Computed values

P–O hydrolysis of PO(OH)<sub>2</sub>-OPO(OH)<sub>2</sub> (PSG cluster model) in pure water, neat H₂O, direct path not via an adduct, 3 added explicit H₂O by LC-ωPBE-D3(BJ)/SMD//B3LYP-D4 (remark: this method missed its lab check) -> Gibbs free energy barrier at 25 °C (largest rise from the reactants or any preceding minimum) 101.9 kJ mol⁻¹, decadic logarithm of the Eyring–Polanyi rate per bond in s⁻¹ at 25 °C in neat water -5.1
H<sub>2</sub>S adsorbed on the bare (0001) facet of Re, undissociated, 0.95 molecules/nm² by r²SCAN+rVV10 (remark: this method missed its lab check; at best metastable, as a reacted form is lower in r2SCAN+rVV10) -> adsorption energy (negative if bound) -1.27 eV
amorphous In-Ga-Zn oxide (In:Ga:Zn = 2:2:1), O atom (of a hydroxyl; neighbours Ga at 1.96 Å (which has 5 O), In at 2.37 Å (5 O), In at 2.40 Å (6 O); H at 0.976 Å; 0.98 Å from the defect) at interstitial H (charge +1; as a hydroxyl; nearest metals Ga at 2.4 Å, In at 2.6 Å, In at 2.7 Å, In at 3.0 Å and Ga at 3.3 Å) by r²SCAN with half a core hole (remark: such values missed their lab check; a learned potential made the glass; includes a lasting rearrangement of the glass) -> ΔE<sub>onset</sub> (O K-edge XAS, relative to the same atom without the defect) 1.96 eV, change in oxygen K-edge X-ray absorption centroid energy from that of the same atom without the defect 1.20 eV
iridium [Fm-3m], boron atoms inserted at random interstitial positions, c = 2.9/100 per lattice site by LDA on PBEsol geometries -> N(E<sub>F</sub>) 0.89 states/(eV atom)
clean Si(001)-(2×1) with a top layer of Ge, reaction Sn (adatom) + Ge (top layer) → Sn (top layer) + Ge (adatom) (an adatom's exchange into the top layer), slab model with a 2.36 nm² lateral cell by transition-state theory on HSE06-D3(BJ)//r²SCAN+rVV10 (remark: not checked against measurements; a spin crossing wasn't calculated; its electronic state is in doubt) -> log10(k/s⁻¹) at 400 °C 4.4, log10(k/s⁻¹) at 600 °C 6.4, log10(k/s⁻¹) at 800 °C 7.6, log10(k/s⁻¹) at 1000 °C 8.4
atomic F adsorbed on hydroxylated monoclinic ZrO2(-111), with 2.3 terminal OH, 2.3 bridging OH and 2.3 H2O per nm², coverage 0.75 per nm² by r²SCAN+rVV10 -> shortest interfacial F-Zr bond, adsorbate F to substrate Zr 2.01 angstrom, shortest O-H···F hydrogen bond length, from surface H to acceptor F 1.83 angstrom
the gas-phase dissociation OsI⁺ → Os + I⁺ by ωB97M-V//ωB97X-D3(BJ) (remark: not checked against measurements; includes a large, rough spin-orbit shift) -> ΔE<sub>diss</sub>(0 K) 4.40 eV
gaseous SnCl4(C2H4) by PBE0-D3(BJ) -> Sn-Cl bond distance, center to ligand 2.290 angstrom, shortest Sn-C bond length (center to ligand) 3.814 angstrom, upper end of the range of central Sn to ligand C distances 3.819 angstrom, IAO atomic charge at the Sn centre 1.30 e, QTAIM charge on the central Sn 2.08 e
CH<sub>3</sub>CHCH<sub>2</sub>* → CH<sub>3</sub>CHCH* + H* on W(110) by rev-vdW-DF2 (remark: this method missed its lab check) -> forward activation barrier from the adsorbed reactant 0.28 eV, transition-state energy referenced to the vapour-phase reactant -1.55 eV
amorphous In-Ga-Zn oxide (In:Ga:Zn = 1:1:4), Ga atom (neighbours O at 1.82, 1.83 and 1.85 Å; H at 1.68 Å; nearest metal Zn at 2.91 Å; 1.68 Å from the defect) at an O vacancy holding one H (charge +1; as H on metal; the missing O was bonded to 1 Ga and 2 Zn; nearest metals Ga at 1.7 Å, Zn at 1.9 Å, Zn at 2.9 Å, Ga at 3.4 Å and Zn at 3.4 Å) by LAK ΔSCF on r²SCAN geometries (remark: not checked against measurements; a learned potential made the glass; without the cell's charged background, about 0.2 eV higher per unit of positive charge) -> E<sub>B</sub>(Ga 2p) − ⟨E<sub>B</sub>(Ga 2p, defect-free film)⟩ 0.59 eV
interstitial H near the interface of SiO<sub>2</sub> on Si<sub>0.5</sub>Ge<sub>0.5</sub>(001) strained to Si, 8.4 Å into Si<sub>0.5</sub>Ge<sub>0.5</sub> from interface 1, bonded to 1 Ge + 1 Si at charge +1 and to 1 Si at charge -1 by HSE06 (remark: one site in one model; this method missed its lab check; includes rebonding) -> mass-weighted displacement ΔQ between charge states +1 and -1 6.5 amu^½ Å
gas-phase reaction SiCl(CH3)3 + Si(NH2)4 → Si(CH3)3(NHSi(NH2)3) + HCl, second reactant: a molecular model of an amino group; surface modeled: silicon nitride by ωB97X-D3(BJ) -> d(Si–N) of the new bond in the first product 1.74 angstrom, Mayer bond order of the new Si-N bond in the first product 1.07, partial charge on the reaction-site silicon of the first product (Hirshfeld) 0.42 e, length of the new hydrogen–chlorine bond in the second reaction product 1.28 angstrom, MBO(H–Cl) for the new bond in the second product 0.99
inward diffusion of O at the Al/Sc-terminated Al3Sc(111) surface, 1.1 O atoms/nm², from its most stable site on the surface to that up to 2.15 Å deep by rev-vdW-DF2 + harmonic transition-state theory (remark: not checked against measurements) -> log₁₀ rate constant (s⁻¹) at 200 °C -2.5, log₁₀ rate constant (s⁻¹) at 300 °C 0.2, log₁₀ rate constant (s⁻¹) at 400 °C 2.1
HBr adspecies on the Si termination of C54 TiSi<sub>2</sub>(111) by optB88-vdW//rev-vdW-DF2 (remark: the same calculation in rev-vdW-DF2 missed its lab check on binding energies) -> free energy of adsorption with harmonic vibrational contributions at 200 °C and 10 Pa 0.71 eV, free energy of adsorption with harmonic vibrational contributions at 300 °C and 10 Pa 0.91 eV, free energy of adsorption with harmonic vibrational contributions at 400 °C and 10 Pa 1.12 eV
diamond cubic Si [Fd-3m], Ga on Si's site next to interstitial Fe, charge 0, spin 3/2, about C3v symmetry by PBEsol on HSE06 geometries -> total net spin on iron atoms 2.22 electrons, total net spin on gallium atoms 0.08 electrons, total net spin on silicon atoms 0.70 electrons
amorphous InGaZnO4, Ga atom (bonded to 4 O; to 5 O without the defect; 2.93 Å from the defect) at an O vacancy (charge +2; the missing O was bonded to 1 Ga and 3 Zn; nearest metals Zn at 2.1 Å, Zn at 2.6 Å, Zn at 2.7 Å, Ga at 2.9 Å and In at 3.5 Å) by LAK on r²SCAN geometries (remark: such values missed their lab check; a learned potential made the glass) -> C_Q (e²qQ/h) of ⁷¹Ga -25.6 MHz
amorphous phase of In-Ga-Zn-O with 3:1:2 cation stoichiometry, O atom (bonded to 1 In, 1 Ga and 2 Zn at 1.86 to 2.17 Å), defect-free, melt-quenched sample 6 by HSE06 on r²SCAN geometries (remark: such values missed their lab check; a learned potential made the glass) -> ¹⁷O quadrupolar coupling constant C_Q -4.75 MHz
a 2-atom Al cluster on bare TiN(100), lowest form found, unreacted with the surface by r²SCAN+rVV10 (remark: this method missed its lab check) -> E<sub>b</sub>/n relative to isolated adatoms (positive = attractive) 0.40 eV, ΔE for detaching one adatom to infinite separation on the surface 0.80 eV, E/atom above the bulk metal 0.49 eV, average energy per atom needed to remove all atoms of the cluster from the surface to vacuum as free atoms 3.25 eV
CH<sub>3</sub>CH(CH<sub>2</sub>)NCHCHNCH(CH<sub>3</sub>)CH<sub>3</sub>* -> CH<sub>3</sub>CH(CH<sub>3</sub>)NCHCHNC(CH<sub>2</sub>)CH<sub>3</sub>* + H* on δ-Ni<sub>2</sub>Si(100) with Ni termination, in the b < a < c setting by r²SCAN+rVV10//rev-vdW-DF2 (remark: the same calculation in rev-vdW-DF2 missed its lab check) -> forward activation barrier from the adsorbed reactant 0.56 eV
gas-phase reaction CF3CHCHC(CF3)O → CF2CCHC(CF3)O + HF by r²SCAN+rVV10//PBE0-D3(BJ) (remark: not checked against measurements) -> enthalpy of reaction at 298 K 192.9 kJ mol⁻¹
the reaction MoF6* → MoF5* + F* on Si-terminated tetragonal MoSi2(112) precovered with 9.7 F per nm², 1.24 nm² cell by r²SCAN+rVV10//rev-vdW-DF2 (remark: the same calculation in rev-vdW-DF2 missed its lab check on clean surfaces' barriers; the surface itself rearranges; the layer rearranges into a higher form than its reference, and a lower one may exist; an adsorbed state may be short-lived; the barrier may be too high, as the path starts above the reactants' lowest state; may include a further rebuilding of the surface) -> forward activation barrier from the adsorbed reactant 0.29 eV
tetragonal HfO<sub>2</sub> (P42/nmc), ε<sub>xx</sub> = ε<sub>yy</sub> = +2% referred to the polar phase's (011) plane, this phase's own lowest-energy orientation by PBEsol (remark: the same calculation in r2SCAN+rVV10 missed its lab check; the tetragonal cell is distorted, and is tetragonal only on average) -> mean strain-clamped static permittivity, electronic plus ionic 29.5, clamped static out-of-plane κ for a fourfold axis lying in the film plane 37.7, lowest eigenvalue of the clamped static dielectric tensor 18.6, intermediate principal clamped static permittivity ε^S 32.3, highest principal static relative permittivity at constant strain 37.7
FSG (SiOF) with 7 at.% F (modeled as Si<sub>36</sub>F<sub>8</sub>O<sub>68</sub>), one Kr atom, transition state with closest guest–host pair Kr···O at 2.83 Å, in one cell's bottleneck, bounded by a ring of 8 Si plus 8 O and centred 2.41 Å from the nearest atom of the glass without the guest by r²SCAN+rVV10 (remark: the glass is a bond-switching model) -> harmonic vibrational frequency of the guest's highest mode with the glass atoms frozen 160 1/cm, 2nd highest harmonic eigenfrequency of the guest with the glass immobilised 80 1/cm
low-cristobalite SiO<sub>2</sub> (101) facet terminated by single silanols at 4.9/nm², C atom (in C12H15HfS; bonded to 3 H and C; one of 2 alike) of the adsorbed product of the step O-Hf(MeCp)2(OMe)* + H2S → O-Hf(MeCp)2(SH)* + MeOH (earlier: Hf(MeCp)2Me(OMe) binds at O-H and loses Me as CH4), θ = 0.61 nm⁻² by r²SCAN ΔSCF on r²SCAN+rVV10 geometries (remark: not checked against measurements; the product may have lower forms) -> core-level C 1s binding-energy shift (relative to C bonded to 3 H and C in gaseous Hf(MeCp)2Me(OMe)) -0.13 eV, initial-state part of the C 1s shift (relative to C bonded to 3 H and C in gaseous Hf(MeCp)2Me(OMe)) 0.51 eV, final-state (screening) part of the C 1s shift (relative to C bonded to 3 H and C in gaseous Hf(MeCp)2Me(OMe)) -0.64 eV
otherwise adsorbate-free GaAs(110) surface, reaction Ga(CH3)2* → GaCH3* + CH3* (decomposition of an adsorbed fragment; the group's CH3 moves to a surface Ga atom that is bonded to its site, and its Ga atom bonds to a surface As atom that is two bonds from its site) at two bonded surface atoms (Ga-CH3 and As-Ga(CH3)2), slab model with a 1.35 nm² lateral cell by rev-vdW-DF2//r²SCAN+rVV10 (remark: not checked against measurements) -> reaction energy ΔE 0.23 eV
oxidation of the Ge–Si bond in Ge(OSiH<sub>3</sub>)(SiH<sub>3</sub>)<sub>2</sub>-SiH<sub>3</sub> (a cluster model of native-oxide-covered SiGe) by aqueous H<sub>2</sub>O<sub>2</sub>, 3 additional explicit water molecules, 1 M etchant, stepwise oxidation by ωB97M-V/SMD//B3LYP-D4 (remark: this method missed its lab check; no saddle was found, so a constrained structure stands in for it) -> G(TS2) − G(separated reactants) for the Ge–Si bond-breaking step at 25 °C 75.0 kJ mol⁻¹
clean α-Al<sub>2</sub>O<sub>3</sub>(0001), Cl atom (in Cl3Ge; bonded to Ge; one of 2 alike) of reacted GeCl4 (split into Cl3Ge (on Al and O) and Cl (on Al)), θ = 0.73 nm⁻² by r²SCAN ΔSCF on r²SCAN+rVV10 geometries (remark: its lab check passed, but had no case like this; other products may be lower) -> Cl 2p3/2 XPS binding energy referred to the vacuum level of the surface before adsorption and calibrated to a single measured peak 205.04 eV
Mg at the Rh/α-Al<sub>2</sub>O<sub>3</sub> coincidence phase boundary, (111) plane of Rh against the Al-terminated (0001) plane of α-Al<sub>2</sub>O<sub>3</sub>, one impurity atom per 0.75 nm², near-coincidence match of 3:1 surface cells, in-plane rotation 30°, misfit accommodated by straining Al<sub>2</sub>O<sub>3</sub> -2.2% and -2.2% by PBEsol (remark: not checked against measurements; an idealized interface, with no sites tried inside the Al2O3; the cell's two interfaces act on each other across the thin layer; a lower structure may exist; a lower, rearranged form isn't counted) -> segregation energy at the most stable site, relative to a substitutional site in bulk Rh (negative = favorable segregation) -0.52 eV
polar orthorhombic (Pca21) ZrO2 with La on 3.12% of the cation sites and F on 1.56% of the anion sites, stress-free, one quasi-random Zr31LaO63F cell, uniform polarization reversal through the tetragonal structure by r²SCAN+rVV10 (remark: not checked against measurements) -> barrier height for polarization switching 39.3 meV per formula unit, energy difference between the reversed and initial states at fixed dopant positions 1.7 meV per formula unit, P<sub>s</sub> along c (ΔP/2) 51.1 μC cm⁻²
P42/nmc-phase HfO<sub>2</sub> whose cation sites are 6.25% Er and whose O sites are 1.56% vacant, the vacancies compensating the dopant, epitaxially strained to the (001) plane of the polar phase at 0% biaxial strain, in its own lowest-energy orientation, single Hf<sub>30</sub>Er<sub>2</sub>O<sub>63</sub> SQS by r2SCAN (remark: the same calculation in r2SCAN+rVV10 missed its lab check; the tetragonal cell is distorted, and is tetragonal only on average; linear only in small fields) -> mean strain-clamped static permittivity, electronic plus ionic 31.2, clamped static out-of-plane κ for a fourfold axis lying in the film plane 33.7, lowest eigenvalue of the clamped static dielectric tensor 20.5, intermediate principal clamped static permittivity ε^S 29.8, highest principal static relative permittivity at constant strain 43.3
reaction Mo(PhMe)2(g) + 6 CH3CH(CH3)OH(g) → Mo(s) + 6 CH3C(CH3)O(g) + 14/3 CH3CHCH2(g) by ωB97M-V with measured sublimation enthalpies (remark: this method missed its lab check) -> heat of reaction at 298 K (ΔH) 1.36 eV
free-standing (-111) slab of monoclinic (P21/c) Hf<sub>0.5</sub>Zr<sub>0.5</sub>O<sub>2</sub> with 5 cation layers, alternating planes of hafnium and zirconium, uptake of 6 H<sub>2</sub>O per 44 Å² cell on each face by PBEsol on r²SCAN+rVV10 geometries (remark: the same calculation in r2SCAN+rVV10 missed its lab check) -> specific surface energy (mean of both faces, relative to the crystal and free H2O at 0 K) -1.0 J/m^2, integral adsorption energy per H<sub>2</sub>O, starting from the uncovered film (negative for exothermic uptake) -0.987 eV